At the r²SCAN level, a Mg_{Al} center in sapphire (Al2O3) shows a no. of unpaired e⁻ (charge 0) of 1 and a no. of unpaired e⁻ (charge -1) of 0.0.

According to LAK on r2SCAN geometries, an O atom (bonded to 1 In and 3 Zn; 3.88 Å from the defect) at interstitial H (charge +1; as a hydroxyl; nearest metals Zn at 2.6 Å, In at 2.6 Å, In at 2.8 Å, Zn at 2.8 Å and Ga at 3.0 Å) in amorphous InGaZnO_x (In/Ga/Zn molar ratio 1/1/2) (remark: such values missed their lab check; a learned potential made the glass) has a ¹⁷O C_Q of -1.43 MHz.

According to LAK on r2SCAN geometries, an O atom (of a hydroxyl; neighbours In at 2.21 Å (which has 6 O), In at 2.28 Å (6 O); H at 0.967 Å; 0.97 Å from the defect) at an O vacancy holding two H (charge +2; as one H on metal and a hydroxyl; the missing O was bonded to 2 In and 2 Zn; nearest metals In at 2.0 Å, Zn at 2.1 Å, In at 2.7 Å, Zn at 3.3 Å and Zn at 3.4 Å) in amorphous In-Zn oxide (In:Zn = 2:1) (remark: such values missed their lab check; a learned potential made the glass) has a ¹⁷O C_Q of -6.61 MHz and a quadrupole asymmetry parameter η of 0.34.

At the r2SCAN-D4//ωB97X-D3(BJ) level, the gas-phase reaction Al(CH3CH(CH3)O)(CH3)2 + cyclo[OSiH2OSiH2] → Al(OSiH2OSiH2CH3)(CH3CH(CH3)O)(CH3) (second reactant: a molecular model of a siloxane ring of two Si; surface modeled: silica) (remark: not checked against measurements) shows an enthalpy of activation at 298 K (singlet pathway, from separated reactants) of -58.8 kJ mol⁻¹.